First-principles data

MACE-MPA-0 (machine-learned potential) run on HfZrNb₂O₈ (Pm, No. 6), +0.75% uniaxial strain along [001] finished: volume = 11.4 Å³ per atom
PBEsol run on Ga₅As₃Sb₂ (R3m, No. 160), +2.4% biaxial strain in the (11-20) plane finished: energy relative to the unstrained cell = 10.00 meV/atom, mean in-plane stress, positive in tension = 2.804 GPa
r2SCAN run on khatyrkite (Al₂Cu) finished: density of states within about 0.4 eV of the Fermi level = 0.319 states/eV per atom
PBE run on WSeTe, freestanding sheet finished: electron affinity = 3.37 eV
PBEsol run on LiNbCl6 (R-3) finished: elastic constant C13 = 8.78 GPa, elastic constant C33 = 37.24 GPa, elastic constant C44 = 11.38 GPa, Poisson's ratio (Hill average) = 0.203, longitudinal speed of sound in a polycrystal = 3.180 km/s, transverse speed of sound in a polycrystal = 1.942 km/s
PBEsol run on GeSi₂O₆ (C2, No. 5), -1% biaxial strain in the (001) plane finished: calculated smallest direct gap = 4.857 eV
PBEsol run on BaAu₅ (P6/mmm, No. 191) finished: density of states at the Fermi level = 0.498 states/eV per atom
GFN1-xTB (tight binding) run on Ti₂N (P3̄m1, No. 164) (remark: doubtful: the cell is unstable against strain in DFT) finished: bulk modulus = 201 GPa